crystal & symmetry & case & theory & remark & result \\
\hline
amorphous Ga-Zn-O with Ga:Zn = 1:5 & - & Zn atom (bonded to 4 O; 3.23 Å from the defect) at an O vacancy with one H 2.3 Å away (charge -1; as H on metal; the missing O was bonded to 2 Ga and 1 Zn; the metals nearest to the vacant site are Ga at 1.6 Å, Ga at 1.8 Å, Zn at 2.5 Å, Zn at 2.9 Å and Zn at 3.3 Å) & LAK on r2SCAN geometries & such values missed their lab check; a learned potential made the glass; metals trap two of the electrons, and in HSE06 such forms are almost never as stable as charge +1 & quadrupole coupling C_Q of ⁶⁷Zn 22.7 MHz \\
Mo60Si15O25 (amorphous) & - & rapidly cooled from the liquid state & GGA-PBEsol & a learned potential made the glass & typical distance from Si to the nearest Si 2.97 Å; typical distance from Si to the nearest O 2.95 Å; typical distance from Si to the nearest Mo 2.48 Å; typical distance from O to the nearest O 2.54 Å; typical distance from O to the nearest Mo 2.04 Å; typical distance from Mo to the nearest Mo 2.56 Å \\
gas-phase ligand-exchange reaction HfI4 + Al(C2H5)3 → Hf(C2H5)I3 + Al(C2H5)2I & - & - & r2SCAN-D4 on a saddle from the learned potential OrbMol-v2 & not checked against measurements; DFT didn't confirm this saddle & transition-state electronic energy relative to the separated reactants (singlet path, step 2 of 2) -46.5 kJ/mol \\
O3 adsorbed on the clean m-WO3(001) surface & - & molecular adsorption, coverage 0.92 nm⁻² & rev-vdW-DF2//r2SCAN+rVV10 & - & adsorption energy (negative if bound) -0.50 eV \\
ZnS(110) (B3 structure) with a partially dissociated H2S layer (1:1 with surface Zn, one-third present as SH + H) & - & band of the S-H stretch of SH bonded to Hf and Zn (2 modes per cell) at the reacting site after the step S-H* + HfCl4 → S-HfCl3* + HCl, in-plane cell area of 1.2 nm² & rev-vdW-DF2 & the product may have lower forms & mean length of the stretching bonds 1.356 Å \\
an O vacancy near the interface of Al2O3 on In-terminated InP(001) & - & 3.5 Å into the amorphous Al2O3 from interface 1, the upper cation-terminated (001) face of InP against Al2O3, at a site bonded to 3 Al & HSE & one site in one model; shallow levels aren't counted; includes a wider rearrangement of the stack; a lower structure may be missing & stable charge across the gap of InP 2 e \\
gallium nitride & - & Ca–Cd complex (Ca_{Ga}–Cd_{Ga}), charge +1, spin 3/2, about C1 symmetry, nucleus: Ga with 4 N at 1.91 to 1.94 Å, 5.45 Å from the atom with the most spin & PBEsol on HSE06 geometries & a state with opposed spins is lower; the ground state is unsure; the isotropic part lacks core polarization & isotropic ⁶⁹Ga hyperfine coupling a -26.8 MHz; axial ⁶⁹Ga hyperfine coupling b (A∥ = a + 2b) -0.36 MHz \\
cubic zinc-blende GaN with 16.7% of the cations substituted by Be and 16.7% by Hf & - & 0 GPa, Ga32Be8Hf8N48 quasirandom supercell, single configuration & DFT-LDA & not checked against measurements; sensitive to the k-mesh or electronic state & energy relative to the wurtzite phase 18.6 meV per formula unit \\
amorphous In-Ga-Zn-O (In:Ga:Zn = 1:4:1) & - & O atom (neighbours Ga at 1.90 Å (which has 4 O), Ga at 1.93 Å (5 O), Ga at 2.01 Å (5 O), Zn at 2.05 Å (4 O); 2.34 Å from the defect) at an O vacancy (charge 0; the missing O was bonded to 1 In, 1 Ga and 2 Zn; nearest metals Zn at 1.7 Å, In at 1.7 Å, Zn at 1.8 Å, Ga at 2.4 Å and Ga at 3.6 Å) & HSE06 ΔSCF on r2SCAN geometries & not checked against measurements; a learned potential made the glass & core-level O 1s binding-energy shift (relative to its element's mean in the defect-free film) 0.85 eV \\
pristine Ir(111) slab & - & band of the skeletal bend at N bonded to two C and two Ir (mixed with the rock of CH3 bonded to N; the highest in wavenumber of 3 such; one mode per cell) at the reacting site after the step Ti(NMe2)4 → Ti(NMe2)3* + NMe2*, in-plane cell area of 1.0 nm² & r2SCAN+rVV10 & not checked against measurements; the product may have lower forms & infrared intensity (per cell, field normal to the surface) 0.8 km/mol \\
the aqueous cleavage of the Si-C bond of Si(OH)2F-CH2SiH3 (a cluster model of SiC or SiCO) by water (helped by ethylenediamine) & - & 3 further explicit waters, etchant at 1 mol/L, associative path & ωB97M-V/SMD//B3LYP-D4 & this method missed its lab check & gas-phase electronic part of the Gibbs energy barrier at 25 °C 144.4 kJ/mol; continuum solvation part of the Gibbs energy barrier at 25 °C -89.6 kJ/mol; zero-point part of the Gibbs energy barrier at 25 °C 9.4 kJ/mol; thermal enthalpy part of the Gibbs energy barrier at 25 °C -1.2 kJ/mol; entropic (-TΔS) part of the Gibbs energy barrier at 25 °C 56.1 kJ/mol \\
α-Al2O3 & R-3c & interstitial Mn, charge +3, 2 unpaired electrons, no free-carrier scattering, averaged over directions & HSE06 (partly with r2SCAN force constants) + T-matrix and Boltzmann transport & the same calculation in r2SCAN missed its lab check on dopants that give free carriers; the defect's scattering is probably a little low; leaves out scattering by the defect's spin or reorientation & threshold defect concentration (lowering the lattice thermal conductivity at 300 K by 10%) 2.5e+19 cm⁻³; threshold defect concentration (lowering the lattice thermal conductivity at 300 K by 50%) 3.9e+20 cm⁻³ \\